First-principles data

r2SCAN gives a Zn atom (bonded to 4 O; 3.76 Å from the defect) at interstitial H (charge +1; as a hydroxyl; nearest metals Ga at 2.2 Å, Zn at 2.3 Å, Zn at 2.4 Å, In at 3.1 Å and Ga at 3.1 Å) in low-density amorphous InGaZnO₄ (4.75 g/cm³) (remark: such values missed their lab check; a learned potential made the glass; includes a lasting rearrangement of the glass) a nuclear quadrupole coupling constant C_Q of ⁶⁷Zn of 42.6 MHz and a quadrupolar asymmetry parameter ηQ of 0.85.